HfZrBr6Cl2 (P1) was studied in LDA (remark: doubtful: it includes the strain energy of another functional's geometry), where its enthalpy of mixing ΔH_mix from the P2 end members HfZrCl8 and HfZrBr8 equals -2.378 meV per atom.